Relaxed structures from a DFT study of interstitial H near the interface of amorphous La2O3 on amorphous SiO2

They can include metastable forms and reference structures, such as a clean host or a free molecule. Learned potentials proposed many of the starting structures, and made any amorphous part.

A periodic cell (HLa72O248Si70, charge +1), relaxed in HSE06:
391
Lattice="11 11 0 -11 11 0 0 0 26.0342" pbc="T T T"
La -6.403 10.559 0.046
La 4.92 10.58 0.046
Si 1.446 14.908 0.038
O 5.403 8.258 0.102
O -5.07 8.245 0.247
O 0.945 8.296 0.175
O 4.702 16.931 0.221
La -9.721 11.861 0.441
O 0.773 19.022 0.389
O 7.335 10.986 0.52
O -0.826 11.483 0.587
O 2.705 3.537 0.724
La 1.554 12.013 0.736
La -2.249 3.047 0.843
O -6.109 12.587 0.79
O 0.111 14.427 0.807
O 0.118 3.252 0.871
La -0.603 6.455 0.886
O 9.891 11.394 0.904
La -2.289 13.997 0.856
O 2.743 14.273 0.875
La -0.699 17.199 1.014
O 3.013 10.355 1.145
O -8.245 10.189 1.155
H -2.556 11.382 1.234
La 2.941 7.459 1.428
La 2.78 18.034 1.408
O 6.202 14.438 1.496
O -4.555 14.714 1.603
O -3.049 11.651 2.019
O -2.437 18.355 2.143
O -2.087 5.029 2.291
O 5.39 10.815 2.413
O 1.122 6.296 2.483
La 7.283 9.253 2.476
O -2.005 15.526 2.539
O -1.388 8.42 2.605
La -3.849 9.141 2.639
O -5.751 10.422 2.612
O 0.991 17.038 2.64
La -4.51 5.481 2.758
O 4.249 5.972 2.905
O -9.647 11.991 2.908
La -4.132 16.763 2.872
O 1.358 11.906 2.999
La -5.209 12.732 2.956
O 8.646 13.148 2.998
O 4.122 16.703 2.99
La 2.704 4.287 3.092
La -0.842 10.719 3.279
La 10.209 11.303 3.382
La 6.315 12.811 3.36
O 2.85 8.49 3.459
La -8.051 10.37 3.463
La 2.66 14.912 3.461
O 2.701 19.121 3.481
La 3.293 10.743 3.612
O 6.244 7.949 3.972
O -4.615 7.539 4.072
O 4.072 13.262 4.079
O -7.167 13.471 4.097
La 0.137 7.436 4.28
La 0.398 18.454 4.35
La -1.461 3.984 4.384
O 8.28 10.132 4.409
O -4.148 4.171 4.488
O -2.983 10.076 4.62
O 0.517 20.735 4.636
O 1.029 4.097 4.744
La -1.569 14.97 4.722
O -1.037 12.561 4.754
O 0.253 9.667 4.937
O -4.01 13.379 4.909
La -6.918 7.081 5.04
La 4.1 7.273 4.964
O 0.919 14.639 5.017
O -0.556 1.764 5.134
O -3.739 16.298 5.106
La 1.785 1.883 5.388
O -1.345 6.015 5.633
O 6.51 12.561 5.633
O 3.557 15.9 5.646
O 3.745 5.088 5.692
La 1.041 12.479 5.841
O -0.759 16.875 5.813
La 7.447 8.462 6.041
O -7.962 10.791 5.972
O 1.78 7.362 6.086
O 2.914 10.778 6.058
La -5.348 14.883 6.131
O 1.853 18.402 6.137
La -3.491 8.387 6.183
La -2.715 11.96 6.202
La 5.366 14.489 6.224
La 8.561 11.956 6.376
La 1.653 5.173 6.841
O -5.714 8.099 6.937
O 5.312 8.212 6.873
La 1.458 16.129 6.873
La 1.287 20.644 6.965
La 1.358 9.408 7.083
O -2.221 14.132 7.424
O -2.178 3.069 7.546
O -3.707 10.328 7.532
O 7.421 10.321 7.533
O 1.727 2.737 7.558
O -0.402 11.261 7.585
La -6.163 10.335 7.806
La 4.947 10.441 7.834
O 1.501 13.764 7.751
La -2.125 5.623 7.94
O 10.536 11.113 7.855
La -2.194 16.651 7.874
O -2.179 18.909 7.87
O -4.705 4.911 8.044
O -5.759 13.016 8.015
O -2.15 7.941 8.062
O -4.68 15.971 8.197
O 5.085 12.995 8.29
O 0.021 5.149 8.588
O -8.254 9.72 8.638
O 2.945 9.532 8.686
O -0.069 16.223 8.69
La -0.279 2.532 8.912
O 3.002 5.28 8.879
O 2.946 16.332 8.897
La -6.149 6.698 9.093
La 4.883 6.838 9.112
La -0.414 13.812 9.149
La 9.215 9.769 9.207
La -1.683 9.968 9.164
La -7.653 13.827 9.241
La -3.905 13.902 9.216
La 7.102 13.921 9.254
La 3.195 13.878 9.364
O 5.5 9.089 9.74
O -5.859 9.085 9.816
O -2.083 12.361 10.031
O 8.95 12.38 10.02
O -2.415 15.491 10.145
O -2.523 4.611 10.155
La 1.301 5.766 10.48
O 0.192 9.057 10.525
La 1.189 17.014 10.515
O 1.238 3.461 10.561
O 0.134 19.564 10.61
O -8.251 12.106 10.741
O 1.15 14.623 10.731
O 2.551 12.145 10.831
La -8.23 9.683 10.879
La 2.57 9.757 10.903
O 3.211 7.204 11.117
O -4.904 6.554 11.162
O 6.128 6.58 11.187
O 3.19 18.214 11.169
O -2.562 9.858 11.402
O 8.477 9.843 11.467
O -4.485 13.328 11.505
O 6.521 13.329 11.545
O -6.831 14.734 11.458
O 4.159 14.739 11.498
La -4.646 8.837 11.706
La 6.358 8.881 11.77
La -2.965 16.333 12.13
La -2.999 5.355 12.156
La -2.458 12.159 12.237
La 8.599 12.173 12.207
Si -5.616 14.108 12.35
La 2.074 2.456 12.428
O 4.657 10.426 12.427
Si 5.375 14.099 12.379
O -6.209 10.449 12.459
La 1.993 13.547 12.538
O -0.318 6.295 12.574
La -0.755 8.795 12.62
O -0.353 17.21 12.66
La -0.722 19.742 12.691
La 4.295 6.065 12.78
La 4.264 17.047 12.816
O 0.079 1.472 13.011
O 1.885 4.971 13.069
O -9.44 9.71 13.097
O 0.043 12.436 13.075
O -4.997 15.373 13.129
O -2.168 3.371 13.232
O 1.483 9.636 13.155
O 5.982 15.365 13.171
O 1.94 16.026 13.187
O -6.392 13.019 13.33
O 4.573 13.004 13.334
O -2.169 14.353 13.278
O -2.828 7.622 13.361
O -2.816 18.575 13.368
Si -6.266 11.424 13.713
Si 4.643 11.401 13.683
Si 0.566 5.616 13.76
Si 0.569 16.585 13.837
O 5.694 7.64 13.945
O -5.322 7.679 13.9
O -1.517 10.687 14.006
O 9.543 10.727 13.998
Si -0.358 0.811 14.438
Si -8.946 10.191 14.541
O -7.651 11.183 14.524
O 3.252 11.204 14.504
Si -0.413 11.755 14.483
O -0.304 4.564 14.646
Si -3.875 7.739 14.605
Si 7.154 7.714 14.62
Si 2.004 10.156 14.575
O 6.012 11.212 14.56
O -4.894 11.303 14.606
Si -1.55 3.511 14.704
Si -1.532 14.466 14.747
O -0.219 15.44 14.688
O 1.016 6.795 14.841
O 0.939 17.803 14.908
O -10.112 11.108 15.237
O -1.01 2.081 15.264
O 0.815 11.027 15.291
O -1.072 13.011 15.326
O 3.547 6.3 15.384
O -8.524 8.873 15.404
O 2.525 8.862 15.418
O -3.66 9.125 15.435
O 7.377 9.13 15.397
O 3.5 17.33 15.436
O -2.739 4.07 15.682
O -3.579 6.554 15.678
Si 2.255 7.308 15.731
O -2.67 15.09 15.735
O -3.511 17.577 15.73
Si 2.2 18.333 15.763
Si -4.317 10.509 15.91
Si 6.684 10.5 15.859
O -5.294 15.748 16.162
O 5.623 15.75 16.178
Si -3.774 5.115 16.355
Si -3.707 16.134 16.397
O 7.763 11.496 16.54
Si 4.293 5.398 16.572
Si 4.207 16.383 16.611
O -3.244 11.41 16.728
O -5.587 10.228 16.873
O 5.508 10.208 16.927
O 3.193 4.283 16.971
O 3.085 15.267 16.97
O 2.118 7.229 17.348
O 2.047 18.267 17.377
O 0.997 2.908 17.655
O 4.557 6.43 17.787
O 0.919 13.874 17.789
O -3.424 5.147 17.949
Si 8.283 12.159 17.913
O 4.444 17.362 17.876
O -1.113 1.362 17.965
O -3.378 16.18 17.996
Si -2.784 12.171 18.074
Si 2.401 3.522 18.157
O -1.172 12.325 18.201
O -3.467 13.629 18.217
O 7.558 13.577 18.212
Si 2.341 14.519 18.199
Si 3.379 7.384 18.375
Si -5.877 9.855 18.407
Si 3.298 18.383 18.419
O -7.137 8.871 18.484
O 3.884 8.894 18.49
Si 5.171 9.851 18.456
Si -0.25 2.556 18.632
O -7.615 13.349 18.644
O 3.359 13.354 18.648
O -1.224 3.844 18.799
Si -0.288 13.534 18.822
Si -2.841 3.941 18.858
Si -2.883 14.963 18.94
O -4.538 9.155 19.036
O -1.266 14.816 19.007
O 6.453 9.114 19.154
O -6.238 11.186 19.242
O 7.914 11.233 19.159
O 4.8 11.209 19.253
O 1.973 4.519 19.369
O -3.278 11.393 19.391
O 1.951 15.535 19.408
O 2.999 6.854 19.825
Si -7.288 12.265 19.789
Si 3.747 12.288 19.791
O 2.867 17.921 19.88
Si -3.52 9.946 20.017
Si 7.611 9.906 19.975
O 0.311 2.138 20.094
O -2.054 9.279 20.22
O -8.637 11.503 20.25
O 9.011 9.14 20.253
O 2.417 11.52 20.304
O 0.349 13.144 20.273
O -3.279 4.097 20.405
Si 2.532 5.486 20.528
O -3.431 15.116 20.453
Si 2.479 16.52 20.572
Si -9.988 11.999 21.009
O -6.631 13.085 21.025
O 4.418 13.151 20.992
O 0.214 8.184 21.05
Si 1.094 11.98 21.122
O -0.045 21.798 21.137
O 3.772 4.71 21.188
O 0.03 10.774 21.24
O 3.778 15.78 21.169
O 0.318 19.216 21.238
Si -0.82 9.405 21.265
Si -0.787 20.386 21.336
O -4.326 10.111 21.403
O 6.934 10.356 21.364
O 1.486 5.987 21.67
O 1.457 16.937 21.764
Si -6.642 14.418 21.935
Si 4.428 14.499 21.874
Si -3.502 3.864 21.977
O 2.739 8.299 22.029
Si -3.593 14.801 22.025
Si 1.29 7.549 22.08
O 5.911 14.91 22.304
Si 1.3 18.481 22.297
O 2.821 19.108 22.317
O 1.491 1.613 22.418
O -3.01 13.331 22.414
O -5.162 14.783 22.43
O 8.028 13.415 22.499
O 1.65 12.487 22.565
O -1.501 9.312 22.725
O -2.811 5.045 22.829
O 4.734 9.83 22.831
Si 6.31 10.183 22.806
O -1.491 20.379 22.779
Si -4.712 9.996 22.937
O -2.911 15.949 22.919
Si 3.739 8.621 23.241
O -6.278 9.71 23.262
O -7.482 14.14 23.287
O 3.626 14.202 23.257
O 0.769 7.861 23.586
Si -7.219 8.392 23.566
O -3.893 8.762 23.587
O 7.078 9.028 23.63
O 6.414 11.581 23.619
O 4.606 7.367 23.728
O -4.329 11.359 23.713
Si -8.677 13.088 23.73
Si -3.216 12.568 23.839
Si 2.497 13.127 23.801
O 0.744 18.713 23.789
Si -2.326 8.636 23.916
Si 8.648 8.715 23.946
Si 7.566 12.721 23.899
O -6.2 7.214 23.964
O -2.136 18.137 24.076
O -1.958 7.114 24.209
O -1.766 11.899 24.215
Si -2.7 5.657 24.321
Si -2.9 16.73 24.338
O 2.837 9.151 24.507
O 1.277 2.939 24.641
O 8.836 11.983 24.608
O 0.471 10.365 24.652
O -7.99 11.996 24.661
O 1.432 13.985 24.677
Si 1.227 8.884 24.776
O 3.306 12.204 24.846
O -4.414 17.063 24.835
O -4.181 5.95 24.939
O -8.111 8.662 24.901
O 6.955 13.776 24.922
O 0.717 21.23 24.894
O -3.737 13.537 24.984
Si 1.174 19.737 25.039
Si 5.248 6.939 25.188
Si -1.026 10.82 25.177
O -1.962 9.485 25.258
O -1.859 4.868 25.391
Si -5.398 6.955 25.379
O 9.008 9.381 25.366
O -2.133 15.966 25.508
La 4.944 14.701 25.729
O 1.121 5.474 25.753
La -5.994 14.555 25.801
O 4.293 5.914 25.947
Si 8.791 10.913 25.87
O 1.581 16.465 25.894
Si 1.303 3.922 26

A periodic cell (HLa72O248Si70, net moment 1 μB), relaxed in HSE06:
391
Lattice="11 11 0 -11 11 0 0 0 26.0342" pbc="T T T"
O 4.539 5.786 0.056
La -6.191 10.496 0.135
La 4.963 10.475 0.107
Si 1.358 14.818 0.075
O 5.643 8.131 0.279
O 0.986 8.293 0.316
O 0.942 19.09 0.327
O -5.321 8.058 0.372
La -9.638 11.942 0.441
La 1.351 11.83 0.498
O -3.556 10.706 0.582
O 7.448 10.867 0.608
La -2.346 14.019 0.743
La -2.237 3.124 0.826
O 0.12 3.35 0.847
O 2.675 3.439 0.752
O -1.011 11.371 0.817
La -0.634 6.582 0.916
O 9.992 11.475 0.867
O 0.07 14.226 0.856
O 2.702 14.28 0.881
La -0.677 17.359 0.888
O -8.105 10.365 1.106
O 3.071 10.481 1.126
La 2.805 17.909 1.33
La 2.891 7.28 1.397
O 6.171 14.323 1.516
O -4.832 14.48 1.541
H -3.209 11.796 1.88
O -2.201 15.787 2.216
O -2.148 5.046 2.297
O 5.46 10.662 2.449
O -1.483 8.377 2.544
La 7.347 9.045 2.497
O -1.574 18.934 2.482
O 1 6.299 2.585
La -3.859 9.088 2.621
O -5.716 10.567 2.561
O -2.931 12.392 2.612
O 0.904 16.989 2.586
La -4.549 5.412 2.704
La -4.535 16.43 2.777
O -9.683 12.063 2.891
O 8.677 13.185 2.944
O 4.088 16.649 2.91
O 4.066 5.776 2.982
O 1.271 11.838 2.987
La 2.408 4.166 3.111
O 2.99 8.462 3.349
La -0.889 10.822 3.258
La 10.149 11.259 3.343
La -5.278 12.78 3.28
O 2.688 19.132 3.341
La -8.116 10.402 3.442
La 6.41 12.639 3.384
La 2.702 14.808 3.383
La 3.245 10.735 3.517
O -4.697 7.482 4.029
O 6.388 7.575 4.022
O 4.14 13.216 4.096
La 0.226 18.542 4.12
La -0.062 7.454 4.316
O 8.103 10.228 4.345
O -7.36 13.594 4.293
La -1.386 15.01 4.297
La -1.628 3.96 4.451
O -4.148 4.163 4.476
O -4.087 15.119 4.529
O -2.993 9.967 4.612
O 0.59 20.803 4.571
O -1.072 12.669 4.791
O 0.864 4.082 4.873
La -6.998 7.065 4.949
O 0.185 9.681 4.936
O 0.919 14.643 4.899
La 4.013 7.233 4.97
O -0.674 1.709 5.145
La 1.601 1.858 5.546
O -4.902 12.435 5.542
O -1.599 6.127 5.649
O 3.529 15.875 5.583
O -1.025 16.8 5.634
O 6.602 12.6 5.668
La 1.019 12.471 5.797
O 3.684 5.149 5.924
O -7.981 10.829 5.914
O 1.689 7.362 6.023
O 2.858 10.782 6.029
La -3.581 8.345 6.147
La 7.364 8.555 6.066
La 5.336 14.454 6.144
O 1.77 18.359 6.055
La -2.79 11.942 6.163
La -5.672 14.596 6.22
La 8.62 11.96 6.556
O 5.215 8.255 6.828
La 1.405 16.131 6.769
La 1.58 5.224 6.918
O -5.807 8.133 6.865
La 1.329 20.527 6.91
La 1.303 9.416 7.049
O -2.2 3.181 7.513
O -2.36 13.985 7.498
O 7.293 10.321 7.578
O -3.664 10.362 7.611
La -6.179 10.548 7.604
O 10.373 10.58 7.602
O 1.521 2.811 7.709
O -0.391 11.235 7.65
O 1.456 13.774 7.682
La 4.843 10.466 7.821
La -2.281 16.495 7.804
La -2.251 5.683 7.935
O -2.567 18.723 7.925
O -4.725 4.94 8.081
O -2.278 7.96 8.09
O -4.74 15.88 8.113
O -6 12.995 8.248
O 5.012 13.014 8.244
O -8.233 9.973 8.622
O -0.127 16.188 8.581
O -0.056 5.34 8.669
O 2.847 9.595 8.678
O 2.874 16.38 8.808
O 2.945 5.425 8.96
La -6.214 6.777 9.034
La 4.905 6.806 9.07
La -1.787 9.978 9.107
La -0.463 13.753 9.106
La -0.434 2.976 9.216
La 9.12 9.55 9.178
La -3.983 13.829 9.246
La 7.018 13.921 9.188
La 3.133 13.929 9.311
La -7.812 13.931 9.395
O -5.86 9.136 9.809
O 5.339 9.101 9.773
O 8.914 12.387 9.913
O -2.113 12.328 10.065
O -2.458 15.435 10.101
O -2.404 4.462 10.162
La 1.104 17.041 10.424
La 1.252 6.118 10.537
O -0.163 19.3 10.5
O 0.355 8.615 10.632
O 1.189 3.679 10.744
O 1.104 14.631 10.677
La -8.016 9.849 10.835
O 2.554 12.171 10.795
La 2.667 9.736 10.914
O -8.298 12.229 10.925
O -4.879 6.549 11.084
O 6.148 6.57 11.149
O 3.17 18.239 11.078
O 3.261 7.299 11.21
O -2.479 9.819 11.399
O 8.421 9.847 11.457
O 6.511 13.367 11.501
O -6.821 14.791 11.545
O 4.144 14.758 11.455
La -4.584 8.815 11.646
O -4.476 13.362 11.569
La 6.316 8.861 11.756
La -3.005 5.319 12.13
La 8.576 12.156 12.117
La -2.956 16.325 12.081
La -2.465 12.146 12.264
Si 5.361 14.125 12.341
O -6.057 10.537 12.406
Si -5.597 14.152 12.414
O 4.705 10.463 12.473
La 1.972 13.549 12.486
La 2.032 2.594 12.58
O -0.354 17.192 12.65
La -0.762 19.701 12.641
O -0.316 6.278 12.654
La -0.716 8.759 12.656
La 4.231 17.069 12.726
La 4.298 6.074 12.823
O 0.032 1.493 12.952
O -9.438 9.667 12.976
O 1.5 9.73 13.142
O 0.02 12.458 13.07
O 5.97 15.398 13.123
O -2.175 3.365 13.237
O 1.954 5.068 13.209
O -4.96 15.417 13.178
O 1.943 16.01 13.173
O -2.82 7.578 13.338
O 4.582 13.042 13.32
O -2.162 14.363 13.252
O -6.369 13.07 13.401
O -2.812 18.561 13.376
Si -6.22 11.461 13.693
Si 4.671 11.452 13.718
Si 0.579 5.634 13.844
O -5.317 7.666 13.837
Si 0.575 16.573 13.823
O 5.698 7.658 13.948
O 9.52 10.717 13.932
O -1.506 10.69 14.025
Si -0.382 0.796 14.368
Si -8.944 10.164 14.415
O -7.645 11.151 14.404
O 3.277 11.254 14.532
Si -0.417 11.78 14.486
Si -3.88 7.717 14.568
Si 7.157 7.729 14.622
Si 2.014 10.221 14.572
O -4.882 11.329 14.633
O 6.028 11.298 14.623
Si -1.539 3.485 14.704
O -0.256 4.501 14.665
Si -1.547 14.487 14.729
O -0.226 15.448 14.689
O 0.958 6.831 14.934
O 0.956 17.791 14.89
O -10.104 11.087 15.116
O -1.013 2.041 15.251
O -8.503 8.866 15.296
O 0.828 11.088 15.296
O -1.101 13.032 15.319
O 3.529 6.369 15.438
O 2.508 8.908 15.402
O -3.669 9.113 15.384
O 7.381 9.163 15.367
O 3.531 17.334 15.388
O -2.706 4.073 15.692
O -3.582 6.552 15.666
O -2.705 15.121 15.691
Si 2.231 18.34 15.71
Si 2.231 7.371 15.766
O -3.528 17.618 15.765
Si -4.284 10.499 15.903
Si 6.696 10.516 15.884
O 5.651 15.74 16.167
O -5.326 15.804 16.197
Si -3.752 5.114 16.357
Si -3.724 16.157 16.394
Si 4.261 5.448 16.618
O 7.789 11.447 16.636
Si 4.241 16.402 16.573
O -3.174 11.362 16.712
O -5.535 10.234 16.892
O 5.505 10.187 16.926
O 3.118 15.296 16.945
O 3.156 4.326 16.989
O 2.099 18.328 17.325
O 2.094 7.332 17.381
O 0.975 2.944 17.705
O 0.997 13.858 17.744
O 4.485 17.402 17.821
O 4.502 6.451 17.863
O -1.105 1.369 18.046
O -3.409 5.15 17.955
Si -2.697 12.134 18.046
Si 8.29 12.159 17.991
O -3.366 16.152 17.986
O -1.088 12.309 18.149
Si 2.393 3.547 18.183
O -3.398 13.586 18.185
O 7.56 13.586 18.211
Si 2.399 14.528 18.174
Si 3.342 7.447 18.423
Si -5.81 9.872 18.433
Si 3.341 18.418 18.378
O -7.078 8.897 18.504
Si 5.207 9.871 18.472
O 3.91 8.931 18.554
O -7.615 13.349 18.602
O 3.445 13.388 18.624
Si -0.247 2.573 18.707
Si -0.217 13.527 18.77
O -1.24 3.846 18.887
Si -2.86 3.944 18.889
O -1.201 14.812 18.913
Si -2.82 14.929 18.895
O -4.471 9.16 19.047
O 6.511 9.142 19.14
O -6.179 11.217 19.253
O 4.873 11.247 19.254
O 7.91 11.301 19.288
O 1.996 4.526 19.419
O -3.149 11.352 19.375
O 1.983 15.534 19.383
Si -7.246 12.299 19.769
Si 3.801 12.32 19.778
O 2.878 17.931 19.82
O 2.878 6.939 19.854
Si -3.396 9.908 20.01
Si 7.628 9.919 20.029
O 0.359 2.167 20.157
O -1.941 9.211 20.21
O 0.403 13.168 20.231
O 9.054 9.185 20.271
O -8.579 11.537 20.27
O 2.468 11.543 20.252
O -3.348 4.073 20.424
O -3.321 15.057 20.423
Si 2.519 16.535 20.532
Si 2.539 5.535 20.557
O -6.601 13.178 20.968
O 4.428 13.179 21.002
O 3.888 4.839 21.099
O 0.092 10.786 21.134
Si -9.92 12.022 21.052
Si 1.145 11.995 21.08
O 3.845 15.822 21.105
O 0.337 8.198 21.197
O 0.373 19.234 21.208
O 0.026 21.818 21.161
Si -0.725 9.412 21.289
Si -0.725 20.409 21.338
O -4.176 10.089 21.402
O 6.904 10.238 21.43
O 1.5 16.95 21.729
O 1.523 5.946 21.76
Si -6.578 14.526 21.852
Si 4.41 14.535 21.875
Si -3.533 3.813 22.003
Si -3.512 14.835 22.004
Si 1.361 7.506 22.248
O 2.881 8.123 22.237
Si 1.37 18.499 22.258
O 2.9 19.088 22.258
O -5.092 14.819 22.356
O 5.89 14.878 22.372
O 1.58 1.601 22.475
O 1.688 12.506 22.518
O -2.909 13.413 22.526
O 8.006 13.352 22.487
O -1.45 9.455 22.718
O -2.883 16.07 22.819
O -1.408 20.393 22.788
O -2.823 4.966 22.857
Si -4.689 10.11 22.901
Si 6.354 10.108 22.91
O -6.239 9.716 23.124
O 4.804 9.688 23.053
O -7.481 14.318 23.176
O 3.524 14.305 23.211
Si 3.896 8.397 23.446
Si -7.119 8.394 23.487
O -4.599 11.595 23.528
O 0.845 7.826 23.743
O 7.206 9.014 23.734
O 6.425 11.539 23.663
Si -8.595 13.233 23.722
O 4.883 7.195 23.846
O -3.808 9.075 23.768
Si 2.497 13.14 23.78
O 0.846 18.78 23.753
O -1.995 7.146 23.891
O -6.081 7.231 23.876
Si -2.228 8.72 23.899
Si -3.412 12.659 23.886
Si 7.59 12.673 23.913
Si -2.214 19.718 23.985
O -1.969 18.141 24.109
Si -2.663 5.717 24.277
Si -2.716 16.705 24.296
O 1.321 3.091 24.592
O -2.204 11.825 24.59
O 8.852 11.909 24.598
O 0.995 10.407 24.715
O -7.76 12.322 24.748
O 1.388 13.907 24.697
O -7.973 8.693 24.84
O 3.063 8.745 24.805
O -10.086 10.319 24.83
O 3.428 12.31 24.804
Si 1.365 8.893 24.913
O -3.978 13.709 24.942
O 7.022 13.746 24.94
O -4.086 6.029 25.009
O -4.132 17.023 25.033
Si 1.327 19.812 24.983
Si -5.452 6.845 25.347
Si 5.489 6.835 25.338
O -1.744 9.275 25.333
O -1.845 15.857 25.31
O -1.759 5.009 25.365
O 9.19 9.364 25.403
La -6.161 14.417 25.736
La 4.879 14.458 25.729
O 1.319 5.566 25.912
Si -2.129 10.772 25.873
Si 8.878 10.892 25.908
O 1.393 16.388 25.914
Si 1.325 3.987 26.006
O 4.593 16.723 26.015
